First-principles data

amorphous Hf75Sr25 oxynitride with 18% N | r²SCAN with HSE06's shift (remark: a learned potential made the glass) | calculated Tauc optical gap: 3.856 eV | refractive index at 633 nm: 2.109
amorphous Si73Al20B7 oxynitride with 65% N | r²SCAN with HSE06's shift (remark: a learned potential made the glass) | calculated Tauc optical gap: 4.917 eV | refractive index at 633 nm: 1.882
73Al2O3·27Sc2O3 glass | r²SCAN with HSE06's shift (remark: a learned potential made the glass) | calculated Tauc optical gap: 5.922 eV | refractive index at 633 nm: 1.799
Ge28Sb16Te29Se27 glass | r²SCAN with HSE06's shift (remark: a learned potential made the glass; this method failed a lab check: Tauc gap, between like materials) | calculated Tauc optical gap: 0.803 eV
Zr0.51Hf0.49O1.128N0.581 glass | r²SCAN with HSE06's shift (remark: a learned potential made the glass) | calculated Tauc optical gap: 3.380 eV | refractive index at 633 nm: 2.448
amorphous Hf72La20Al8 oxide | r²SCAN with HSE06's shift (remark: a learned potential made the glass) | calculated Tauc optical gap: 5.583 eV | refractive index at 633 nm: 2.039
amorphous Ge25In18Te57 | r²SCAN with HSE06's shift (remark: a learned potential made the glass; this method failed a lab check: Tauc gap, between like materials) | calculated Tauc optical gap: 0.580 eV
Ge25Sb24Te18Se33 glass | r²SCAN with HSE06's shift (remark: a learned potential made the glass; this method failed a lab check: Tauc gap, between like materials) | calculated Tauc optical gap: 0.701 eV
60Al2O3·28P2O5·12B2O3 glass | r²SCAN with HSE06's shift (remark: a learned potential made the glass) | calculated Tauc optical gap: 6.862 eV | refractive index at 633 nm: 1.568
Ge9Sb40Te51 glass | r²SCAN with HSE06's shift (remark: a learned potential made the glass; this method failed a lab check: Tauc gap, between like materials) | calculated Tauc optical gap: 0.488 eV
amorphous Al63Zr37 oxide | r²SCAN with HSE06's shift (remark: a learned potential made the glass) | calculated Tauc optical gap: 5.493 eV | refractive index at 633 nm: 1.904
34.2Al2O3·65.8SrO glass | r²SCAN with HSE06's shift (remark: a learned potential made the glass) | calculated Tauc optical gap: 4.893 eV | refractive index at 633 nm: 1.704
(HfO2)0.82(ZrO2)0.18 glass | r²SCAN with HSE06's shift (remark: a learned potential made the glass) | calculated Tauc optical gap: 5.258 eV | refractive index at 633 nm: 2.121
amorphous Ge45Sb18Se37 | r²SCAN with HSE06's shift (remark: a learned potential made the glass; this method failed a lab check: Tauc gap, between like materials) | calculated Tauc optical gap: 0.499 eV
Si47Te53 glass | r²SCAN with HSE06's shift (remark: a learned potential made the glass; this method failed a lab check: Tauc gap, between like materials) | calculated Tauc optical gap: 1.186 eV
amorphous Al32Zr29Hf27Ti12 oxide | r²SCAN with HSE06's shift (remark: a learned potential made the glass) | calculated Tauc optical gap: 4.305 eV | refractive index at 633 nm: 2.055
Si40As24Se36 glass | r²SCAN with HSE06's shift (remark: a learned potential made the glass; this method failed a lab check: Tauc gap, between like materials) | calculated Tauc optical gap: 1.738 eV
49.3La2O3·31.3TiO2·19.4ZrO2 glass | r²SCAN with HSE06's shift (remark: a learned potential made the glass) | calculated Tauc optical gap: 4.744 eV | refractive index at 633 nm: 2.121
amorphous Hf82Sc12Si6 oxynitride with 30% N | r²SCAN with HSE06's shift (remark: a learned potential made the glass) | calculated Tauc optical gap: 3.720 eV | refractive index at 633 nm: 2.291
amorphous Hf54Y30Al16 oxynitride with 40% N | r²SCAN with HSE06's shift (remark: a learned potential made the glass) | calculated Tauc optical gap: 3.601 eV | refractive index at 633 nm: 2.281
amorphous Al77Hf15Zr8 oxide | r²SCAN with HSE06's shift (remark: a learned potential made the glass) | calculated Tauc optical gap: 5.559 eV | refractive index at 633 nm: 1.809
Ge22Te56Se11S11 glass | r²SCAN with HSE06's shift (remark: a learned potential made the glass; this method failed a lab check: Tauc gap, between like materials) | calculated Tauc optical gap: 0.831 eV
46Bi2O3·54WO3 glass | r²SCAN with HSE06's shift (remark: a learned potential made the glass) | calculated Tauc optical gap: 3.741 eV | refractive index at 633 nm: 2.139
81TiO2·19Nb2O5 glass | r²SCAN with HSE06's shift (remark: a learned potential made the glass) | calculated Tauc optical gap: 4.067 eV | refractive index at 633 nm: 2.346
amorphous Si35Ba33Al32 oxynitride with 24% N | r²SCAN with HSE06's shift (remark: a learned potential made the glass) | calculated Tauc optical gap: 4.712 eV | refractive index at 633 nm: 1.768
55La2O3·40Al2O3·5Ta2O5 glass | r²SCAN with HSE06's shift (remark: a learned potential made the glass) | calculated Tauc optical gap: 5.383 eV | refractive index at 633 nm: 1.933
amorphous Hf79Y21 oxynitride with 44% N | r²SCAN with HSE06's shift (remark: a learned potential made the glass) | calculated Tauc optical gap: 3.372 eV | refractive index at 633 nm: 2.380
63HfO2·37ZnO glass | r²SCAN with HSE06's shift (remark: a learned potential made the glass) | calculated Tauc optical gap: 4.892 eV | refractive index at 633 nm: 2.038
58.6Al2O3·21.6B2O3·19.8GeO2 glass | r²SCAN with HSE06's shift (remark: a learned potential made the glass) | calculated Tauc optical gap: 5.449 eV | refractive index at 633 nm: 1.648
60.2ZrO2·13.6La2O3·26.1HfO2 glass | r²SCAN with HSE06's shift (remark: a learned potential made the glass) | calculated Tauc optical gap: 5.224 eV | refractive index at 633 nm: 2.128
amorphous Al58B42 oxynitride with 30% N | r²SCAN with HSE06's shift (remark: a learned potential made the glass) | calculated Tauc optical gap: 5.247 eV | refractive index at 633 nm: 1.755
amorphous Ge63Nb29Ti8 oxide | r²SCAN with HSE06's shift (remark: a learned potential made the glass) | calculated Tauc optical gap: 4.720 eV | refractive index at 633 nm: 1.838